Calculated properties

Calculations on Ge3As4 (space group P-43m, cubic) with PBEsol+D3(BJ) yield a volume of 21.9 Å³ per atom.
With DFT-PBEsol, we obtain for Ti2Nb2CN3 (space group Pmmm, orthorhombic) (+1% biaxial strain parallel to (100)) a longest distance from Nb to its first shell of neighbours of 2.202 Å and a strain normal to the (100) plane of -0.617 %.
With DFT-HSE06, we obtain for WReSe2Te2 (space group P3m1, trigonal) a magnetic moment of 0.17 μB per atom.
Calculations on ordered Sc0.5In0.5N (space group P3m1, trigonal) with DFT-PBEsol yield an electron effective mass of 0.54 electron masses.
Calculations on ordered HfS1.5Se0.5 (space group Cm, monoclinic) with vdW-DF-cx yield a volume of 22.0 Å³ per atom.
Calculations on ordered Cd0.5Hg0.5Se (space group P3m1, trigonal) ((0001) plane strained biaxially by +1%, remaining dimensions unchanged) with DFT-PBE yield an energy relative to the unstrained cell of 1.789 meV/atom and a mean in-plane stress, positive in tension of 0.952 GPa.
With DFT-PBEsol, we obtain for a two-dimensional structure of TaS2 a density of states within about 0.2 eV of the Fermi level of 0.730 states/eV per atom.
In the lab, unstrained BiOCl (matlockite, P4/nmm) shows a band gap of 3.3 eV (indirect, approximate). Calculations on tetragonal BiOCl (uniaxial strain ε = +3% along [110]) with HSE06@PBE yield a calculated band gap of 3.56 eV.
Calculations on BiSbO4 (space group P21/c) (-3% biaxial strain in the (001) plane) with DFT-PBEsol yield an energy relative to the unstrained cell of 8.960 meV/atom and a mean in-plane stress, positive in tension of -1.620 GPa.
With SevenNet-0 (machine-learned potential), we obtain for CdZnGa4O8 (space group C2/m, monoclinic) (-1% biaxial strain parallel to (001)) a volume of 11.2 Å³ per atom.
Calculations on ordered Si0.5Ge0.5 (space group Imm2, orthorhombic) with GFN1-xTB (tight binding) yield a volume of 23.1 Å³ per atom.
Calculations on spinel CdAl2S4 (space group Fd-3m, cubic) with SCAN (remark: doubtful) yield a hole mass (harmonic mean over directions) of 0.458 m_e.
With DFT-r2SCAN, we obtain for TiWGe (space group P-62m, hexagonal) ((11-20) plane strained biaxially by +1%, remaining dimensions unchanged) a mean distance to the nearest neighbour of 2.604 Å, a shortest distance from W to its first shell of neighbours of 2.508 Å and a longest distance from W to its first shell of neighbours of 2.633 Å.
With DFT-PBE, we obtain for W2MoO9 (space group Cmmm) a lattice constant a of 7.445 Å, a lattice constant b of 12.87 Å, a lattice constant c of 3.823 Å, a density of 5.509 g/cm³, a mean distance to the nearest neighbour of 1.912 Å and a shortest distance from W to its first shell of neighbours of 1.911 Å.
Calculations on Ge7Si3 (space group R3m) (at 2 GPa) with rSCAN yield an electron effective mass of 0.25 electron masses.
Calculations on Ba2ZrSnO6 (space group P4/mmm) with DFT-PBEsol yield an electron effective mass of 0.31 electron masses.
Measurements on BaTiO3 (P4mm) at ambient pressure find a density of 6.04 g/cm³. With DFT-PBE, we obtain for tetragonal BaTiO3 (space group P4mm) (at 4 GPa) a density of 5.960 g/cm³, a mean distance to the nearest neighbour of 2.095 Å and a shortest distance from Ti to another atom of 1.841 Å.
Calculations on a two-dimensional structure of ordered GaTe0.5Se0.5 with DFT (LDA) (remark: doubtful) yield an ionization energy of 5.72 eV.
With Stillinger-Weber (force field), we obtain for ordered Hg0.25Zn0.75Se (space group Cm, monoclinic) a volume of 24.0 Å³ per atom.
With DFT-PBE, we obtain for Ir3Ni2Si10 (space group I4/mmm, tetragonal) a density of states within about 0.4 eV of the Fermi level of 0.250 states/eV per atom.
With PET-OMat-S (machine-learned potential), we obtain for ordered Sn0.25Ge0.75 (space group P-3m1, trigonal) (-1.6% biaxial strain parallel to (0001)) (remark: without LO-TO splitting) a highest zone-center phonon of 263 cm⁻¹.
Calculations on a two-dimensional structure of HfMoS4 with DFT-PBE yield a work function of 6.15 eV.
With GFN1-xTB (tight binding), we obtain for lonsdaleite-type Sn (-2% biaxial strain parallel to (11-20)) an energy relative to the unstrained cell of 7.830 meV/atom and a mean in-plane stress, positive in tension of -1.726 GPa.
Calculations on CdMg2ZnS3Se (space group Cm) (+2.4% biaxial strain in the (001) plane) with DFT-PBEsol yield a volume of 23.2 Å³ per atom.
With PET-OMat-S (machine-learned potential), we obtain for Ta6VSiC4 (space group P-6m2, hexagonal) a shear modulus (Hill average) of 93.83 GPa, a Young's modulus (Hill average) of 248.9 GPa, an elastic constant C11 of 375.7 GPa, an elastic constant C12 of 181.5 GPa, an elastic constant C13 of 162.9 GPa and an elastic constant C33 of 386.8 GPa.
With DFT-r2SCAN, we obtain for Mn4FeNi5 (space group P4/mmm) a magnetic moment of 2.22 μB per atom.
With DFT-r2SCAN, we obtain for MgCu2-type BaPd2 (+1.6% biaxial strain parallel to (001)) an energy relative to the unstrained cell of 2.518 meV/atom and a mean in-plane stress, positive in tension of 1.253 GPa.
With DFT-PBE, we obtain for PbFe2O4 (space group Cc, monoclinic) ([010], [001] shear strain component = +0.75%) a mean distance to the nearest neighbour of 1.925 Å, a shortest distance from O to its first shell of neighbours of 1.843 Å and a longest distance from O to its first shell of neighbours of 1.883 Å.
Calculations on PtNiTe2 (space group R3m) (-0.8% biaxial strain in the (0001) plane) with AM05 yield a density of states within about 0.2 eV of the Fermi level of 0.495 states/eV per atom and a mean Fermi velocity of 7.054 10⁵ m/s.
Experimentally, Ni (Fm-3m) has a Debye temperature of 390 K (fcc). With DFT-PBE, we obtain for Ni (space group Fm-3m) an elastic Debye temperature of 483.2 K.
With DFT-PBE, we obtain for ordered Ta0.5Nb0.5P (space group P3m1, trigonal) (remark: doubtful) a density of states within about 0.2 eV of the Fermi level of 0.417 states/eV per atom.
Calculations on PdAu7 (space group Cmmm) (-3% uniaxial strain along [100]) with EAM (force field) yield an energy relative to the unstrained cell of 5.096 meV/atom and a uniaxial stress, positive in tension of -3.502 GPa.